formula & space group & functional & tuned fraction of short-range exact exchange [%] & spread of the WF selected for tuning [Å²] \\
\hline
La2ZnO4 & Cmce & an optimally tuned hybrid (PBE-based) & 22.6 & 1.46 \\
Hg3SiS2F6 & P-3m1 & an optimally tuned hybrid (PBE-based) & 28.0 & 2.24 \\
PbFCl-type YSF & - & an optimally tuned hybrid (PBE-based) & 30.2 & 2.63 \\